ωB97M-V/SMD//B3LYP-D4 with no outer waters run on [ZrF(OH)3(H2O)2]⁰(aq), distorted octahedral coordination, spin singlet finished: Wiberg bond order from Zr to F = 0.66, lowest Wiberg bond order from Zr to hydroxide = 0.80, highest Wiberg bond order from Zr to hydroxide = 0.84, lowest Wiberg bond order from Zr to water = 0.26, highest Wiberg bond order from Zr to water = 0.29